Relaxed structures from a DFT study of a C vacancy near the interface of SiO2 on the polar faces of 4H-SiC (model 3)

They can include metastable forms and reference structures, such as a clean host or a free molecule. Learned potentials proposed many of the starting structures, and made any amorphous part.

A periodic cell (C90H8O62Si119), relaxed in r2SCAN:
279
Lattice="11.0972 0 0 -0.4268 11.089 0 -0.2774 0.1456 26.3739" pbc="T T T"
C 4.128 4.503 0.59
C 3.282 7.491 0.591
C 0.043 0.06 0.734
C 8.039 0.796 0.661
C 5.037 1.534 0.689
C 1.966 2.191 0.74
C 10.139 3.02 0.717
C 7.143 3.771 0.665
C 1.164 5.228 0.734
C 6.321 6.717 0.748
C 5.514 9.653 0.669
C 9.307 5.976 0.772
C 0.343 8.181 0.78
C 8.517 8.985 0.803
C 2.42 10.418 0.828
Si 3.723 2.76 1.223
Si 9.78 1.271 1.264
Si 6.746 2.035 1.3
Si 0.735 3.505 1.326
Si 8.859 4.251 1.306
Si 5.857 4.988 1.29
Si 2.875 5.745 1.258
Si 8.039 7.21 1.332
Si 5.022 7.949 1.294
Si 4.195 10.893 1.272
Si -0.095 6.464 1.354
Si 2.037 8.667 1.367
Si 10.236 9.453 1.392
Si 7.183 10.19 1.354
Si 1.631 0.552 1.607
C 9.743 1.284 3.192
C 6.74 2.028 3.189
C 3.734 2.768 3.154
C 0.76 3.506 3.221
C 8.87 4.244 3.203
C 5.872 4.987 3.182
C 2.898 5.736 3.17
C -0.084 6.466 3.239
C 8.032 7.222 3.218
C 5.024 7.949 3.19
C 7.18 10.17 3.228
C 4.181 10.896 3.188
C 2.052 8.675 3.253
C 10.189 9.433 3.272
C 1.625 0.552 3.399
Si 6.314 0.304 3.838
Si 8.454 2.516 3.828
Si 5.45 3.262 3.809
Si 2.472 4.007 3.82
Si 7.593 5.481 3.825
Si 4.599 6.222 3.821
Si 6.741 8.439 3.837
Si 3.356 1.055 3.875
Si 0.325 1.802 3.902
Si 10.581 4.743 3.853
Si 1.624 6.951 3.862
Si 9.743 7.702 3.871
Si 3.757 9.177 3.852
Si 0.779 9.896 3.936
Si 8.894 10.66 3.864
C 6.317 0.3 5.734
C 8.455 2.518 5.731
C 5.459 3.261 5.71
C 2.481 4.007 5.726
C 7.602 5.481 5.722
C 4.608 6.224 5.718
C 6.747 8.435 5.73
C 3.758 9.182 5.747
C 3.345 1.051 5.763
C 0.34 1.798 5.787
C 10.595 4.746 5.751
C 1.631 6.958 5.756
C 9.745 7.7 5.765
C 0.778 9.912 5.81
C 8.89 10.656 5.759
Si 6.74 2.027 6.345
Si 5.89 4.99 6.335
Si 1.63 0.562 6.408
Si 9.733 1.293 6.386
Si 3.758 2.777 6.362
Si 0.781 3.525 6.393
Si 8.887 4.248 6.353
Si 2.908 5.728 6.366
Si -0.069 6.468 6.392
Si 8.033 7.206 6.359
Si 5.039 7.946 6.356
Si 2.057 8.68 6.4
Si 10.164 9.422 6.41
Si 7.177 10.157 6.363
Si 4.187 10.903 6.38
C 6.736 2.023 8.23
C 3.75 2.775 8.244
C 8.901 4.251 8.236
C 5.896 4.99 8.217
C 8.045 7.207 8.243
C 5.042 7.948 8.239
C 1.626 0.562 8.308
C 9.739 1.29 8.265
C 0.792 3.527 8.292
C 2.915 5.733 8.256
C -0.055 6.474 8.291
C 2.052 8.685 8.286
C 10.169 9.425 8.303
C 7.181 10.151 8.251
C 4.177 10.903 8.265
Si 7.186 3.753 8.826
Si 6.336 6.719 8.848
Si -0.088 0.063 8.938
Si 8.028 0.793 8.864
Si 5.016 1.548 8.881
Si 2.063 2.291 8.938
Si 10.178 3.013 8.89
Si 4.187 4.49 8.863
Si 1.231 5.249 8.946
Si 9.33 5.98 8.883
Si 3.336 7.458 8.888
Si 8.465 8.922 8.915
Si 5.467 9.676 8.873
Si 2.474 10.403 8.929
Si 0.354 8.198 8.95
C 8.017 0.785 10.738
C 7.2 3.746 10.688
C 4.205 4.481 10.736
C 6.344 6.723 10.723
C 4.993 1.554 10.776
C 10.189 3.006 10.776
C 9.354 5.979 10.769
C 3.345 7.48 10.767
C 8.471 8.912 10.829
C 5.463 9.689 10.756
C 2.462 10.397 10.835
C -0.101 0.067 10.851
C 2.062 2.293 10.859
C 1.267 5.259 10.89
C 0.356 8.203 10.876
Si 6.727 2.027 11.297
Si 8.906 4.246 11.317
Si 5.923 4.977 11.268
Si 5.055 7.961 11.341
Si 9.68 1.301 11.434
Si 8.049 7.16 11.421
Si 7.171 10.153 11.385
Si 4.171 10.909 11.409
Si 1.617 0.556 11.463
Si 3.761 2.817 11.502
Si 0.78 3.528 11.472
Si 3.054 5.767 11.467
Si -0.049 6.473 11.49
Si 2.071 8.665 11.508
Si 10.165 9.434 11.517
C 6.682 2.003 13.113
C 8.88 4.248 13.141
C 5.871 4.985 13.081
C 5.031 7.917 13.205
C 8.028 7.109 13.339
C 7.13 10.113 13.258
C 4.156 10.911 13.304
C 1.598 0.562 13.351
C 9.59 1.293 13.353
C 0.679 3.506 13.364
C -0.089 6.452 13.401
C 3.738 2.893 13.536
C 2.094 8.592 13.47
C 10.153 9.445 13.476
Si 4.554 6.147 13.599
Si 6.305 0.332 13.789
Si 6.736 8.347 13.811
Si 0.211 1.762 13.876
Si 8.254 2.655 13.87
Si 5.62 3.332 13.909
Si 10.467 4.738 13.919
Si 7.521 5.28 13.872
Si 3.32 1.073 13.973
Si 9.703 7.677 14.018
Si 3.839 9.15 13.958
Si 8.77 10.649 13.998
Si 0.809 9.93 14.082
Si 1.58 6.813 14.225
Si 2.23 4.007 14.314
C 7.138 3.758 15.114
O 4.518 5.918 15.259
O 6.441 0.526 15.409
O 6.695 8.205 15.431
O -0.013 1.759 15.484
H 9.666 7.645 15.499
O 3.34 0.869 15.599
O 10.206 4.825 15.558
O 4.221 9.125 15.582
O 8.448 10.625 15.632
O 1 10.176 15.722
O 1.551 7.25 15.824
O 1.917 3.478 15.877
H 7.146 3.748 16.198
Si 5.539 8.684 16.456
Si 7.103 11.041 16.46
Si 2.339 0.112 16.625
Si 0.831 2.5 16.637
Si 4.598 5.968 16.887
Si 10.443 4.817 17.158
Si 1.772 6.686 17.329
O 6.291 9.871 17.271
O 1.525 1.284 17.428
O 3.113 5.824 17.449
O 5.187 7.405 17.375
O 7.926 1.124 17.476
O -0.228 3.302 17.564
O 5.411 4.756 17.579
O 0.585 5.69 17.648
O 2.713 10.482 17.816
O 9.258 5.519 18.02
O 1.802 7.757 18.533
Si 7.58 1.664 18.936
O 6.986 3.166 18.88
Si 5.663 4.086 19.038
Si 9.582 6.273 19.448
O 10.465 7.652 19.45
Si 2.56 10.517 19.429
O 4.429 3.157 19.538
O 6.514 0.684 19.683
O 8.957 1.662 19.787
Si 0.862 8.211 19.782
O 1.133 9.82 19.845
O 3.813 9.61 19.927
O 3.044 0.933 20.047
O 8.141 6.698 20.018
O 5.92 5.25 20.132
O 10.376 5.154 20.334
O 5.837 7.865 20.544
Si 3.828 2.196 20.71
Si 6.713 6.521 20.737
Si 4.744 8.941 21.064
Si 6.254 0.615 21.294
O 1.272 7.652 21.256
Si 9.024 1.704 21.394
O 5.009 1.581 21.637
O 2.912 3.09 21.694
Si 10.338 4.498 21.811
O 5.547 10.178 21.76
O 9.396 3.192 21.861
O 10.105 0.666 21.989
O 7.579 1.239 21.987
O 2.771 5.729 22.09
O 3.761 8.162 22.073
O 7.03 6.237 22.31
Si 2.426 7.296 22.336
O 0.684 4.155 22.428
Si 2.289 4.27 22.6
O 9.625 5.587 22.744
O 8.738 9.645 23.243
Si 8.21 5.968 23.379
Si 9.498 11.066 23.433
O 1.99 7.599 23.902
O -0.127 11.038 24.1
O 2.719 4.189 24.179
O 8.59 7.271 24.233
Si 8.039 8.747 24.395
O 9.026 0.833 24.459
O 7.789 4.893 24.483
O 6.432 8.642 24.498
O 5.288 4.15 24.596
O 7.132 2.43 24.654
O 4.074 6.416 24.749
O 3.945 9.125 24.692
O 5.947 11.119 24.664
Si 3.919 4.83 25.091
Si 3.166 7.739 25.064
Si 7.59 0.998 25.184
Si 6.763 3.88 25.187
Si 5.373 9.69 25.187
Si 0.826 0.403 25.55
O 1.369 1.977 25.692
O 8.551 9.409 25.772
O 1.749 10.557 25.777
H 4.767 1.663 25.964
H 9.898 3.188 25.992
H 0.835 5.366 26.009
H 6.062 6.864 26.026
H 9.062 6.137 26.055
H 0.069 8.34 26.056

A periodic cell (C90H8O62Si119, charge +1, net moment 1 μB), relaxed in r2SCAN:
279
Lattice="11.0972 0 0 -0.4268 11.089 0 -0.2774 0.1456 26.3739" pbc="T T T"
C 4.131 4.504 0.59
C 3.281 7.493 0.586
C 0.044 0.062 0.736
C 8.04 0.797 0.661
C 5.038 1.535 0.688
C 1.966 2.193 0.74
C 10.138 3.021 0.717
C 7.144 3.773 0.666
C 1.163 5.23 0.734
C 6.32 6.718 0.748
C 5.515 9.654 0.667
C 9.306 5.977 0.777
C 0.342 8.183 0.781
C 8.517 8.988 0.806
C 2.422 10.42 0.831
Si 3.724 2.761 1.219
Si 9.78 1.273 1.26
Si 6.747 2.036 1.296
Si 0.734 3.507 1.322
Si 8.858 4.252 1.306
Si 5.858 4.99 1.288
Si 2.875 5.747 1.252
Si 8.038 7.212 1.33
Si 5.02 7.95 1.288
Si 4.197 10.894 1.268
Si -0.096 6.466 1.352
Si 2.037 8.668 1.363
Si 10.236 9.455 1.391
Si 7.182 10.192 1.353
Si 1.631 0.554 1.607
C 9.74 1.286 3.192
C 6.738 2.031 3.19
C 3.733 2.77 3.155
C 0.757 3.508 3.221
C 8.867 4.246 3.206
C 5.87 4.989 3.184
C 2.895 5.739 3.169
C -0.086 6.468 3.241
C 8.028 7.224 3.22
C 5.021 7.951 3.189
C 7.177 10.172 3.23
C 4.179 10.898 3.189
C 2.049 8.676 3.254
C 10.186 9.435 3.273
C 1.623 0.554 3.401
Si 6.312 0.307 3.835
Si 8.45 2.518 3.825
Si 5.447 3.264 3.805
Si 2.469 4.01 3.814
Si 10.577 4.745 3.848
Si 7.589 5.483 3.823
Si 4.596 6.224 3.816
Si 6.737 8.441 3.834
Si 3.754 9.179 3.847
Si 3.354 1.057 3.872
Si 0.322 1.804 3.896
Si 1.621 6.953 3.857
Si 9.738 7.705 3.866
Si 0.777 9.897 3.932
Si 8.89 10.663 3.86
C 6.314 0.303 5.736
C 8.45 2.521 5.732
C 5.455 3.264 5.713
C 2.475 4.009 5.727
C 7.594 5.484 5.726
C 4.603 6.226 5.72
C 6.74 8.438 5.733
C 3.754 9.184 5.749
C 3.341 1.054 5.765
C 0.334 1.799 5.785
C 10.588 4.748 5.751
C 1.626 6.961 5.757
C 9.737 7.703 5.765
C 0.773 9.914 5.81
C 8.884 10.658 5.76
Si 6.736 2.031 6.342
Si 8.879 4.251 6.349
Si 5.883 4.992 6.333
Si 1.624 0.565 6.398
Si 9.726 1.296 6.379
Si 3.754 2.781 6.357
Si 0.773 3.525 6.38
Si 2.902 5.73 6.358
Si -0.078 6.472 6.381
Si 8.025 7.208 6.356
Si 5.033 7.948 6.352
Si 2.053 8.683 6.393
Si 10.158 9.425 6.403
Si 7.171 10.159 6.359
Si 4.184 10.905 6.374
C 6.732 2.028 8.233
C 3.745 2.78 8.249
C 8.891 4.255 8.241
C 5.884 4.994 8.228
C 8.035 7.21 8.248
C 5.034 7.949 8.246
C 1.619 0.566 8.303
C 9.732 1.292 8.264
C 0.781 3.526 8.286
C 2.904 5.736 8.26
C -0.067 6.48 8.286
C 2.047 8.69 8.288
C 10.161 9.428 8.302
C 7.174 10.152 8.254
C 4.174 10.905 8.266
Si 7.176 3.759 8.829
Si -0.095 0.067 8.929
Si 8.021 0.794 8.86
Si 5.014 1.55 8.874
Si 2.055 2.292 8.925
Si 10.167 3.014 8.883
Si 4.176 4.494 8.86
Si 1.209 5.248 8.915
Si 9.319 5.985 8.878
Si 6.328 6.722 8.852
Si 3.328 7.462 8.879
Si 0.345 8.204 8.938
Si 8.457 8.925 8.911
Si 5.461 9.676 8.872
Si 2.47 10.413 8.915
C 8.01 0.784 10.738
C 7.184 3.758 10.7
C 6.335 6.725 10.738
C -0.106 0.071 10.848
C 4.994 1.555 10.773
C 10.177 3.007 10.775
C 4.181 4.489 10.764
C 9.343 5.986 10.772
C 3.33 7.481 10.784
C 8.464 8.914 10.832
C 5.455 9.68 10.763
C 2.46 10.413 10.824
C 2.056 2.295 10.851
C 1.228 5.255 10.862
C 0.35 8.212 10.87
Si 6.726 2.031 11.293
Si 8.898 4.252 11.317
Si 5.906 4.989 11.286
Si 9.673 1.301 11.428
Si 2.97 5.763 11.382
Si 8.042 7.166 11.425
Si 5.049 7.953 11.354
Si 7.165 10.153 11.384
Si 4.173 10.91 11.4
Si 1.609 0.562 11.452
Si 3.757 2.799 11.489
Si 0.768 3.521 11.453
Si -0.063 6.483 11.468
Si 2.06 8.698 11.482
Si 10.156 9.441 11.51
C 6.698 2.009 13.11
C 8.895 4.26 13.144
C 5.841 4.988 13.107
C 5.024 7.912 13.229
C 1.597 0.578 13.346
C 7.131 10.113 13.262
C 4.176 10.906 13.295
C 9.592 1.297 13.351
C 0.699 3.507 13.356
C -0.052 6.462 13.398
C 8.033 7.111 13.356
C 2.095 8.683 13.437
C 3.768 2.828 13.517
C 10.152 9.453 13.477
Si 4.6 6.171 13.733
Si 6.318 0.34 13.79
Si 6.743 8.354 13.834
Si 0.206 1.762 13.877
Si 8.268 2.66 13.87
Si 5.637 3.315 13.92
Si 10.492 4.743 13.926
Si 7.527 5.28 13.889
Si 3.335 1.03 13.966
Si 9.71 7.688 14.028
Si 3.857 9.176 13.966
Si 8.767 10.655 14.002
Si 1.589 7.009 14.12
Si 0.794 9.972 14.078
Si 2.3 3.813 14.275
C 7.15 3.752 15.119
O 6.447 0.544 15.407
O 4.602 5.924 15.358
O -0.011 1.772 15.484
O 10.2 4.809 15.55
H 9.703 7.644 15.509
O 6.685 8.206 15.451
O 3.35 0.843 15.59
O 4.222 9.137 15.589
O 8.448 10.637 15.633
O 1.737 7.175 15.736
O 1.007 10.164 15.719
O 1.966 3.431 15.855
H 7.16 3.744 16.204
Si 5.538 8.708 16.483
Si 7.108 11.068 16.467
Si 2.357 0.092 16.632
Si 0.851 2.486 16.642
Si 4.65 5.985 16.988
Si 10.461 4.824 17.149
Si 1.835 6.682 17.296
O 6.295 9.902 17.274
O 1.536 1.265 17.422
O 5.186 7.454 17.433
O 7.936 1.154 17.473
O 0.605 5.732 17.544
O 3.153 5.803 17.508
O -0.172 3.324 17.567
O 5.486 4.789 17.656
O 2.745 10.476 17.814
O 9.29 5.515 18.026
O 1.81 7.792 18.456
O 7.033 3.169 18.931
Si 7.611 1.66 18.955
Si 5.712 4.084 19.107
O 10.498 7.645 19.427
Si 2.592 10.515 19.433
Si 9.609 6.273 19.459
O 4.465 3.156 19.561
O 6.54 0.677 19.684
Si 0.895 8.209 19.749
O 8.998 1.633 19.785
O 1.161 9.818 19.829
O 3.842 9.604 19.926
O 3.073 0.933 20.038
O 8.168 6.693 20.026
O 5.957 5.237 20.208
O 10.412 5.157 20.336
O 5.868 7.864 20.532
Si 3.853 2.187 20.725
Si 6.748 6.531 20.768
Si 4.776 8.935 21.065
O 1.331 7.628 21.202
Si 6.282 0.607 21.3
Si 9.055 1.698 21.395
O 5.032 1.563 21.646
O 2.931 3.072 21.706
O 9.416 3.193 21.844
Si 10.362 4.496 21.814
O 5.579 10.169 21.762
O 10.131 0.662 21.997
O 7.605 1.241 21.983
O 2.798 5.713 22.088
O 3.797 8.147 22.067
O 7.067 6.284 22.341
Si 2.458 7.283 22.318
O 0.704 4.147 22.429
Si 2.308 4.259 22.606
O 9.648 5.585 22.747
O 8.74 9.644 23.246
Si 8.245 5.978 23.402
Si 9.506 11.061 23.439
O 2.004 7.599 23.877
O -0.12 11.025 24.106
O 2.73 4.183 24.185
O 8.63 7.276 24.262
Si 8.05 8.745 24.403
O 9.036 0.838 24.459
O 7.81 4.893 24.491
O 6.443 8.629 24.506
O 5.302 4.161 24.595
O 7.135 2.43 24.656
O 4.078 6.418 24.749
O 3.954 9.125 24.686
O 5.962 11.112 24.659
Si 3.929 4.832 25.091
Si 3.169 7.742 25.053
Si 7.597 0.997 25.181
Si 6.774 3.883 25.186
Si 5.383 9.685 25.183
Si 0.83 0.401 25.552
O 1.371 1.976 25.694
O 8.55 9.425 25.777
O 1.753 10.556 25.781
H 4.769 1.663 25.963
H 9.895 3.191 25.992
H 0.832 5.369 26.008
H 6.062 6.865 26.027
H 9.062 6.138 26.061
H 0.065 8.34 26.056

A periodic cell (C90H8O62Si119, charge +2), relaxed in r2SCAN:
279
Lattice="11.0972 0 0 -0.4268 11.089 0 -0.2774 0.1456 26.3739" pbc="T T T"
C 4.12 4.496 0.593
C 3.268 7.485 0.586
C 0.034 0.053 0.74
C 8.028 0.787 0.663
C 5.026 1.526 0.689
C 1.955 2.184 0.742
C 10.125 3.012 0.72
C 7.133 3.764 0.668
C 1.151 5.221 0.735
C 5.503 9.645 0.668
C 9.293 5.967 0.784
C 6.307 6.709 0.751
C 0.329 8.173 0.783
C 8.504 8.981 0.811
C 2.411 10.411 0.835
Si 3.712 2.752 1.216
Si 2.863 5.739 1.249
Si 9.767 1.262 1.258
Si 6.735 2.027 1.294
Si 0.722 3.497 1.32
Si 8.845 4.242 1.306
Si 5.846 4.98 1.287
Si 8.024 7.204 1.329
Si 5.007 7.941 1.286
Si 4.185 10.884 1.267
Si -0.109 6.456 1.352
Si 2.024 8.658 1.362
Si 10.224 9.447 1.39
Si 7.169 10.184 1.354
Si 1.62 0.544 1.608
C 9.726 1.276 3.195
C 6.724 2.021 3.192
C 3.72 2.76 3.157
C 0.743 3.498 3.222
C 8.852 4.236 3.21
C 5.856 4.979 3.187
C 2.881 5.729 3.171
C -0.101 6.459 3.244
C 8.013 7.215 3.223
C 5.007 7.941 3.192
C 7.162 10.163 3.235
C 4.166 10.888 3.192
C 2.035 8.666 3.256
C 10.172 9.425 3.277
C 1.61 0.544 3.404
Si 6.298 0.298 3.834
Si 8.436 2.508 3.823
Si 5.434 3.254 3.802
Si 2.455 3.999 3.809
Si 10.562 4.735 3.844
Si 7.574 5.474 3.821
Si 4.582 6.214 3.813
Si 6.721 8.432 3.832
Si 3.74 9.169 3.845
Si 3.341 1.047 3.869
Si 0.306 1.793 3.891
Si 1.607 6.943 3.853
Si 9.723 7.696 3.863
Si 0.763 9.887 3.929
Si 8.876 10.653 3.858
C 6.299 0.294 5.74
C 8.434 2.511 5.735
C 5.44 3.255 5.716
C 2.46 3.998 5.728
C 7.578 5.474 5.731
C 4.587 6.216 5.724
C 6.722 8.428 5.738
C 3.326 1.044 5.768
C 0.317 1.787 5.784
C 10.57 4.738 5.752
C 1.609 6.951 5.759
C 9.718 7.694 5.767
C 3.738 9.174 5.753
C 0.757 9.902 5.813
C 8.867 10.648 5.763
Si 6.721 2.021 6.339
Si 8.862 4.241 6.346
Si 5.867 4.982 6.329
Si 2.886 5.72 6.348
Si 5.016 7.938 6.349
Si 1.608 0.554 6.391
Si 9.71 1.284 6.374
Si 3.74 2.771 6.35
Si 0.755 3.512 6.368
Si -0.098 6.464 6.371
Si 8.007 7.199 6.354
Si 2.038 8.672 6.388
Si 10.14 9.415 6.399
Si 7.155 10.149 6.358
Si 4.17 10.895 6.371
C 6.718 2.018 8.238
C 8.872 4.246 8.245
C 5.867 4.985 8.235
C 1.602 0.555 8.302
C 9.714 1.28 8.266
C 3.73 2.768 8.251
C 0.76 3.51 8.279
C 2.884 5.724 8.264
C -0.091 6.474 8.282
C 8.015 7.201 8.254
C 5.016 7.937 8.255
C 2.03 8.68 8.295
C 10.143 9.418 8.304
C 7.156 10.141 8.26
C 4.16 10.894 8.269
Si 7.158 3.749 8.831
Si 4.162 4.481 8.844
Si 10.985 0.057 8.925
Si 8.005 0.782 8.86
Si 5.003 1.536 8.868
Si 2.037 2.279 8.911
Si 10.144 3.001 8.874
Si 1.173 5.234 8.879
Si 9.297 5.977 8.876
Si 6.311 6.712 8.856
Si 3.311 7.454 8.87
Si 0.325 8.197 8.934
Si 8.44 8.916 8.912
Si 5.445 9.664 8.875
Si 2.455 10.406 8.91
C 7.993 0.772 10.744
C 7.16 3.754 10.709
C 6.317 6.715 10.75
C 4.985 1.542 10.771
C 2.04 2.286 10.842
C 10.152 2.995 10.772
C 4.157 4.481 10.778
C 1.176 5.239 10.834
C 9.321 5.981 10.778
C 3.304 7.462 10.812
C 8.449 8.905 10.84
C 5.437 9.658 10.774
C 2.448 10.407 10.822
C 10.976 0.063 10.85
C 0.332 8.207 10.873
Si 2.895 5.729 11.235
Si 6.715 2.022 11.294
Si 8.878 4.246 11.316
Si 5.887 4.988 11.3
Si 1.594 0.553 11.444
Si 9.657 1.289 11.427
Si 0.742 3.503 11.422
Si 8.026 7.162 11.433
Si 5.035 7.932 11.373
Si 7.149 10.14 11.39
Si 4.163 10.896 11.395
Si 3.745 2.774 11.466
Si -0.091 6.485 11.465
Si 2.035 8.704 11.482
Si 10.139 9.437 11.513
C 6.699 2.002 13.112
C 8.892 4.256 13.145
C 5.819 4.981 13.128
C 1.59 0.585 13.343
C 0.697 3.517 13.33
C 5.008 7.894 13.254
C 7.123 10.105 13.272
C 4.179 10.893 13.29
C 9.588 1.295 13.359
C -0.05 6.466 13.403
C 8.024 7.105 13.373
C 2.083 8.722 13.43
C 3.787 2.791 13.488
C 10.143 9.454 13.487
Si 6.317 0.335 13.797
Si 0.199 1.757 13.876
Si 8.269 2.654 13.876
Si 5.651 3.3 13.931
Si 10.483 4.751 13.93
Si 7.528 5.273 13.904
Si 4.655 6.175 13.851
Si 6.738 8.352 13.859
Si 3.34 0.995 13.957
Si 9.704 7.69 14.041
Si 3.85 9.177 13.981
Si 8.757 10.652 14.015
Si 1.586 7.072 14.092
Si 0.778 9.99 14.087
Si 2.314 3.666 14.184
C 7.153 3.743 15.129
O 6.438 0.548 15.41
O 4.673 5.902 15.447
O 0.02 1.824 15.483
O 10.177 4.792 15.546
H 9.708 7.639 15.521
O 6.664 8.2 15.474
O 3.368 0.843 15.578
O 4.211 9.141 15.601
O 8.438 10.648 15.642
O 1.823 7.139 15.695
O 1.006 10.192 15.725
O 2.006 3.502 15.782
H 7.162 3.737 16.214
Si 5.525 8.721 16.511
Si 7.099 11.084 16.482
Si 2.375 0.111 16.638
Si 0.898 2.543 16.626
Si 10.457 4.854 17.145
Si 4.665 5.995 17.08
Si 1.854 6.702 17.285
O 6.286 9.918 17.284
O 1.599 1.333 17.398
O 7.92 1.176 17.477
O 0.577 5.811 17.471
O 3.149 5.795 17.539
O 5.162 7.486 17.482
O -0.098 3.38 17.566
O 5.51 4.811 17.736
O 2.745 10.49 17.82
O 9.287 5.51 18.037
O 1.814 7.82 18.43
Si 7.612 1.655 18.977
O 7.049 3.169 18.977
Si 5.729 4.079 19.178
O 10.504 7.641 19.417
Si 2.595 10.514 19.447
Si 9.609 6.272 19.475
O 4.473 3.15 19.594
O 6.535 0.67 19.693
Si 0.898 8.212 19.741
O 9.008 1.607 19.788
O 1.159 9.82 19.824
O 3.842 9.598 19.928
O 3.073 0.931 20.047
O 8.169 6.687 20.039
O 5.969 5.223 20.284
O 10.422 5.158 20.34
O 5.869 7.86 20.528
Si 3.852 2.177 20.752
Si 6.755 6.538 20.802
Si 4.777 8.926 21.069
O 1.346 7.619 21.182
Si 6.283 0.596 21.312
Si 9.061 1.688 21.401
O 5.03 1.546 21.666
O 2.923 3.057 21.725
O 9.413 3.189 21.834
Si 10.36 4.491 21.819
O 5.581 10.157 21.768
O 10.133 0.653 22.005
O 7.607 1.235 21.985
O 2.792 5.699 22.09
O 3.8 8.132 22.067
Si 2.459 7.271 22.314
O 0.697 4.138 22.44
O 7.077 6.327 22.375
Si 2.3 4.249 22.617
O 9.645 5.584 22.747
O 8.731 9.632 23.251
Si 8.255 5.981 23.424
Si 9.499 11.048 23.444
O 1.997 7.593 23.869
O -0.128 11.007 24.112
O 2.721 4.176 24.196
O 8.646 7.269 24.297
Si 8.047 8.735 24.413
O 9.03 0.83 24.462
O 7.814 4.88 24.494
O 6.44 8.612 24.516
O 5.298 4.162 24.596
O 7.123 2.419 24.659
O 3.947 9.117 24.685
O 5.957 11.098 24.658
O 4.069 6.412 24.752
Si 3.158 7.735 25.049
Si 3.922 4.827 25.093
Si 7.589 0.986 25.18
Si 6.768 3.875 25.185
Si 5.377 9.672 25.182
Si 0.822 0.389 25.553
O 1.36 1.965 25.697
O 8.537 9.429 25.785
O 1.744 10.545 25.786
H 4.758 1.653 25.964
H 9.881 3.182 25.994
H 0.819 5.36 26.009
H 6.048 6.856 26.029
H 9.049 6.128 26.068
H 0.052 8.331 26.058
